Q: What does HSE06 on r²SCAN geometries give for an In atom (bonded to 6 O; 2.80 Å from the defect) at interstitial H (charge -1; as a hydroxyl; nearest metals In at 2.5 Å, Zn at 2.5 Å, In at 2.8 Å, Ga at 2.9 Å and In at 3.0 Å) in low-density amorphous InGaZnO4 (4.75 g/cm³) (remark: such values missed their lab check, which had only other elements; a learned potential made the glass; metals trap two of the electrons, and in HSE06 such forms are almost never as stable as charge +1)?
A: The nuclear quadrupole interaction constant C_Q(¹¹⁵In) is -119 MHz.

Q: What does r²SCAN-D4//ωB97X-D3(BJ) give for the gas-phase dissociative ionization e⁻ + MoF5(NHMe) → MoF4(NHMe)⁺ + F + 2 e⁻ (remark: not checked against measurements)?
A: The 0 K thermochemical threshold energy is 12.44 eV.

Task: estimate the r²SCAN-D4//ωB97X-D3(BJ) result for the gas-phase ion-pair formation e⁻ + SnMe2(tBu) → SnMe(tBu)⁺ + CH3⁻ + e⁻ (remark: not checked against measurements).
Answer: 0 K thermochemical threshold energy 8.75 eV

Task: estimate the PBEsol on rescaled r²SCAN geometries result for the In-Zn complex formed by replacing two Ag atoms with one In and one Zn in Ag (space group Fm-3m) (108-site supercell, pair separation 4.13 Å, lattice-site separation 4.11 Å, 4 common host neighbors) (remark: the same calculation in r2SCAN missed its lab check on indium's pairs in Cu and Ag).
Answer: binding energy of the complex (positive if association is favoured) -0.020 eV

Task: estimate the ωB97M-V//ωB97X-D3(BJ) result for the dissociative (e,2e) ionization of gas-phase RuH2(CO)3 to CO⁺ and neutral RuH2(CO)2 (remark: not checked against measurements).
Answer: 0 K thermochemical threshold energy 15.69 eV

Task: estimate the DD-PBE0 on HSE06 geometries result for a vacant As site (Va_As) in zinc-blende GaAs (charge +2, spin 1/2, about C3v symmetry, nucleus: As with 4 Ga at 2.45 to 2.46 Å, 6.03 Å from the atom with the most spin, mean of 6 alike) (remark: this charge is never the stable one; the sign means little, as η is near 1).
Answer: CQ(⁷⁵As) 9.03 MHz

Task: estimate the r2SCAN result for a Ga atom (neighbours O at 1.79, 1.85 and 1.87 Å; nearest metal Ga at 2.60 Å; 1.61 Å from the defect) with the most spin in its sphere at an O vacancy (charge +1; the missing O was bonded to 3 Ga; nearest metals Ga at 1.6 Å, Ga at 1.9 Å, Ga at 2.7 Å, Zn at 3.2 Å and Zn at 3.2 Å) in amorphous Ga-Zn mixed oxide with a molar Ga-to-Zn ratio of 1:1 (remark: a learned potential made the glass; this form is never the stable one in HSE06).
Answer: atomic s spin population ρs in the PAW sphere 0.051 electrons, l = 1 projected spin population in the atom's PAW augmentation sphere 0.094 electrons and d component of the site-projected spin magnetisation (PAW sphere) 0.018 electrons

Task: estimate the B2GP-PLYP-D3(BJ)//ωB97X-D3(BJ) result for gaseous dmae (name: 2-dimethylaminoethoxyl radical) (remark: not checked against measurements).
Answer: VIE 8.21 eV, adiabatic ionisation potential (AIP) for forming the rearranged cation 4.72 eV, vertical electron affinity EA_v 1.59 eV and vertical electron detachment energy of the anion 2.04 eV

Q: What does HISS give for W replacing Hf (W_Hf) in baddeleyite-type HfO2 (spin state with total moment 2 μB for defect charge -2 and 1 μB for defect charge -3, metastable form of the defect at charge -2) (remark: one charge is never the lowest (negative U); the same atoms are lower as another defect; the host also self-traps holes; such values missed their lab check)?
A: The vertical optical emission energy, defect to valence band, charge -3 before capture is 4.62 eV.

Q: What does r²SCAN+rVV10 with PBEsol's Born charges and ε∞ give for a rock-salt MgO supercell with 2 of its 16 Mg atoms replaced by Be (one quasi-random cell, (111) film clamped to the lattice of TiN, space group P1, pseudocubic axes a ≤ b ≤ c, single domain at 0 K and fixed strain) (remark: this method missed its lab check; r2SCAN+rVV10 misses the rise in permittivity seen in real (Be,Mg)O films)?
A: The lowest principal static dielectric constant is 9.53, the intermediate principal value of the static permittivity tensor is 10.0 and the largest eigenvalue of the static dielectric tensor is 10.7.

Q: What does r2SCAN give for Cl replacing C (Cl_C) in 3C-SiC (ground-state configuration in each charge state) (remark: not checked against measurements)?
A: The charge-state +1 relaxation volume, Fermi level pinned to the valence band edge is 11.2 Å^3, the Ω_rel for q = +1 with EF at the conduction-band minimum is 10.7 Å^3, the ∂E^f/∂ε_biax, (001) plane, tensile ε > 0, q = +1, EF = VBM is -214 meV/% and the strain derivative of the defect formation energy under uniaxial tension along [110], charge state +1, Fermi level at the VBM is -114 meV/%.

Task: estimate the LAK on r²SCAN geometries result for an O atom (bonded to 3 In and 1 Ga; 3.41 Å from the defect) at interstitial H (charge -1; as H on metal; nearest metals In at 1.9 Å, In at 1.9 Å, Zn at 3.0 Å, Ga at 3.3 Å and In at 3.4 Å) in amorphous In-Ga-Zn-O (In:Ga:Zn = 2:2:1) (remark: such values missed their lab check; a learned potential made the glass; usually not the lowest form at this charge).
Answer: ¹⁷O C_Q 3.51 MHz

Q: What does r²SCAN+rVV10//rev-vdW-DF2 give for the reaction SiC* → C* + Si* on Al-terminated RuAl(100) (remark: the same calculation in rev-vdW-DF2 missed its lab check)?
A: The barrier height from the adsorbed reactant to the transition state is 1.14 eV.

Task: estimate the transition-state theory on HSE06-D3(BJ)//r²SCAN+rVV10 with a ωB97M-V cluster correction result for the etch step (*Si)2GeCl2 + Cl2(g) → (*Si)GeCl3 + *SiCl (Cl2 breaking the Ge-Si back bond; once the site has reacted with 1 Cl2) on Cl-terminated Si0.5Ge0.5(100)-(2×1) surface with one Cl per dimer atom (Ge site, starting bonds (Å): Cl 2.14, Cl 2.24, Si 2.37, Si 2.46, cell 1.22 nm²) (remark: r2SCAN+rVV10 missed its lab check on barriers; a lower path may exist; includes the strain of a crowded layer; one random arrangement of the alloy).
Answer: log10 of the reaction rate per free site (s⁻¹) from the gas at 1 Torr and 25 °C -11.2, log10 of the reaction rate per free site (s⁻¹) from the gas at 1 Torr and 250 °C -5.5, log10 of the reaction rate per free site (s⁻¹) from the gas at 1 Torr and 600 °C -2.2, log10 of the rate constant (s⁻¹) from the adsorbed state at 25 °C -5.0 and log10 of the rate constant (s⁻¹) from the adsorbed state at 250 °C 2.0

Q: What does r²SCAN+rVV10 give for H2 adsorbed on amorphous SiO2 functionalized with Si-CH3 groups at 4.1 per nm² (undissociated, 0.69 molecules/nm²) (remark: one small patch, and a learned potential made the glass)?
A: The surface deformation energy is 0.00 eV, the E_def(adsorbate) is 0.00 eV, the interaction energy between the distorted adsorbate and distorted surface is -0.09 eV, the change in nonlocal dispersion energy on adsorption is -0.07 eV, the adsorption-induced change in zero-point energy is 0.06 eV and the top harmonic vibrational wavenumber of the adsorbate is 4380 cm⁻¹.

Q: What does transition-state theory on rev-vdW-DF2//r²SCAN+rVV10 give for the reaction [C4H11O3Si]* + Ru(tmm)(CO)3 → [C4H11O3Si]Ru(tmm)(CO)2* + CO (Ru(tmm)(CO)3 = tricarbonyl(trimethylenemethane)ruthenium) at a full inhibitor layer of butyltrihydroxysilane (bound by Si(nBu)(OH)3 + NH2* → SiC4H11O3* + NH3; 3.4 per nm²), less one molecule per cell, on NH2/NH-terminated amorphous Si3N4 (4.3 NH2/nm², 4.3 NH/nm²) (supercell area 1.16 nm², p_gas = 10 Pa) (remark: not checked against measurements; its edge-sharing tetrahedra may be unusually reactive; one patch of a glass that a learned potential made; the reference layer relaxed to a lower form; the slab has a lower form; with estimated vibrations)?
A: The Arrhenius activation energy of the reaction from the adsorbed state at 250 °C is 1.84 eV, the log k (base 10, k in s⁻¹) for the surface reaction from the adsorbed state at 250 °C is -4.3, the log10(k_rev/s⁻¹) at 250 °C is 9.8 and the log10 of the reactive sticking coefficient at 250 °C is -16.8.

Q: What does r²SCAN+rVV10 give for GaN with dual cation substitution by Ca (4.17%) and Ti (4.17%) in the layered-hexagonal (h-BN-type) phase, layers held planar (cell and ions relaxed to zero stress, single Ga44Ca2Ti2N48 SQS cell)?
A: The unit-cell volume per cation site is 22.52 Å^3 and the axial ratio c/a is 1.398.

Task: estimate the optB86b-vdW on r²SCAN geometries result for the Ag interstitial (Ag_i) in Ti2CN (space group I41/amd) (chemically ordered alloy) (remark: not checked against measurements; it pushes an atom of C off its site).
Answer: impurity formation energy of Ag with μ_Ag = E_bulk(Ag) 10.42 eV

Task: estimate the HISS result for interstitial O in amorphous In-Ga-Zn oxide (In:Ga:Zn = 2:1:2) (Fermi level at the conduction band minimum, against ½O2) (remark: a learned potential made the glass; not checked against measurements, and a related check on crystals missed).
Answer: std. dev. of formation energy over sites, q = 0 0.26 eV and std. dev. of formation energy over sites, q = -2 0.39 eV

Task: estimate the PBEsol ΔSCF on r²SCAN+rVV10 geometries result for an N atom (in C6H18N3Ti; bonded to 2 C and Ti; one of 3 alike) of the adsorbed product of the step Ti(NMe2)4 → Ti(NMe2)3* + NMe2* on bare Cu(111) (coverage 1.14 per nm²) (remark: not checked against measurements; the product may have lower forms).
Answer: N 1s core-level shift (CLS) from N bonded to 2 C and one Ti in an isolated TDMAT molecule, referred to the vacuum level by adding the adsorbate-free slab's work function 0.12 eV

Task: estimate the CCSD(T)//ωB97X-D3(BJ) result for the loss of Cl⁻ from YCl2(SH) on gas-phase electron attachment to leave neutral YCl(SH) (remark: not checked against measurements).
Answer: 0 K thermochemical threshold energy 1.84 eV

Q: What does a collision-limit estimate on PBE0-D3(BJ) give for the gas-phase reaction TaH → Ta + H (remark: not checked against measurements; spin-orbit coupling is treated only roughly; a ground state's spin is unsure)?
A: The maximum possible log10 k∞ at 200 °C, k∞ in s⁻¹ is -10.0, the maximum possible log10 k∞ at 300 °C, k∞ in s⁻¹ is -5.6 and the maximum possible log10 k∞ at 400 °C, k∞ in s⁻¹ is -2.6.

Q: What does ωB97M-V//ωB97X-D3(BJ) give for the gas-phase dissociation RuCp(CO)⁺ → RuCp⁺ + CO (remark: not checked against measurements)?
A: The fragmentation energy at 0 K is 1.49 eV.

Q: What does RPBE//rev-vdW-DF2 give for the splitting of surface-bound Al(CH3CH(CH2)CH3)2(Me-amd) into the adsorbates Al(CH3CH(CH2)CH3)2 and Me-amd on RhAl(110) terminated by a mixed Al–Rh layer (Me-amd: N,N'-dimethylacetamidinate) (remark: the reactant is unbound in this method, so this means little; the top lies below the separated reactants or products)?
A: The barrier height from the adsorbed reactant to the transition state is -0.04 eV.

Q: What does RPBE//rev-vdW-DF2 give for Mo(s) formation from Mo(PF3)6(g) and 18 H2O(g) with 9 O2(g), 6 PH3(g) and 18 HF(g) as by-products (remark: this method missed its lab check, putting depositions too far uphill)?
A: The reaction energy (electronic) is 50.43 eV, the free energy change of the reaction at 200 °C, 1 bar of each gas is 38.20 eV, the free energy change of the reaction at 300 °C, 1 bar of each gas is 36.13 eV and the free energy change of the reaction at 400 °C, 1 bar of each gas is 34.05 eV.

Task: estimate the LAK on r²SCAN geometries result for crystalline InGaZnO4 (R3m) at a substitutional Si doping level of 1.4×10²¹/cm³ (Zn-site fraction 11.1%) (periodically doped crystal, Ga and Zn segregated by layer, neutral dopants, cell held at the pristine r2SCAN size and shape, no spin-orbit interaction) (remark: not checked against measurements).
Answer: Fermi energy above the conduction band edge for jellium doping of the pure host to the same electron density 1.855 eV

Task: estimate the r²SCAN-D4//PBE0-D3(BJ) result for the gas-phase reaction Li(acac) + H2O → Li(OH) + Hacac (acac: acetylacetonato) (remark: not checked against measurements).
Answer: heat of reaction at 298 K (ΔH, negative if exothermic) 144.2 kJ mol⁻¹

Task: estimate the scalar-relativistic MP2 result for an isolated pair of neutral N and Mo atoms (lowest electronic state found, relative to the separate atoms) (remark: not checked against measurements).
Answer: interatomic potential at 1.3 Å -0.571 eV, interatomic potential at 1.4 Å -3.819 eV and interatomic potential at 1.5 Å -5.248 eV

Task: estimate the PBEsol on rescaled r²SCAN geometries result for an unsupported Ø 0.57 nm nanowire with [111] axial orientation, made of Ir (space group Fm-3m) (12 atoms in one repeat length) (remark: not checked against measurements).
Answer: E − E_bulk per atom at 0 K 2.181 eV per atom and excess energy normalized by the nominal surface area at 0 K 3.53 J/m^2

Task: estimate the transition-state theory on optB88-vdW//r²SCAN+rVV10 result for the reaction O-H* + Hf(MeCp)2Me(OMe) → O-Hf(MeCp)2Me* + MeOH (Hf(MeCp)2Me(OMe) = methoxo(methyl)bis(methylcyclopentadienyl)hafnium) on hydroxylated monoclinic ZrO2(-111), with 4.5 bridging OH per nm² (1.33 nm² cell, gas at 10 Pa) (remark: not checked against measurements).
Answer: Ea for desorption of the gaseous product (Arrhenius, 250 °C) 0.69 eV and log10 k_des (k_des in s⁻¹) for the gaseous product at 250 °C 10.5

Q: What does scalar-relativistic PBE0 give for an isolated neutral Li–Ba atom pair (lowest state found, referenced to the free atoms) (remark: not checked against measurements)?
A: The interatomic potential at 2.4 Å is 0.814 eV, the interatomic potential at 2.6 Å is 0.394 eV, the interatomic potential at 2.8 Å is 0.132 eV and the interatomic potential at 3 Å is -0.103 eV.

Task: estimate the r2SCAN result for the coherent (111) twin boundary in BAs (space group F-43m) (rotation twin, hole density of 2×10²⁰ /cm³ in the valence band).
Answer: dilatation normal to the fault plane 0.025 Å